The (100) face of Na2BiSbO4 (C2) (14.7 Å film) was studied in GGA-PBE, where its average distance from each atom to its closest neighbor equals 2.130 Å, its film thickness measured between the outermost atomic centers equals 13.86 Å and its smallest interatomic separation equals 1.986 Å.
Within GGA-PBEsol, the (110) surface of Nb5CN4 (I4/m) (19.7 Å film) is found to have an average distance from each atom to its closest neighbor of 2.124 Å, a film thickness measured between the outermost atomic centers of 18.70 Å and a smallest interatomic separation of 1.996 Å.
A 2D form of CuSnO2 (P4mm) (3 layers) was studied in rev-vdW-DF2, where its average distance from each atom to its closest neighbor equals 2.022 Å, its out-of-plane distance between the outermost atoms equals 10.45 Å and its average spacing between neighboring layers equals 4.442 Å.
A sheet of SnBiSbTe4 (R3m) (1 layer) was studied in rev-vdW-DF2, where its average distance from each atom to its closest neighbor equals 3.092 Å, its out-of-plane distance between the outermost atoms equals 11.24 Å and its a equals 4.374 Å.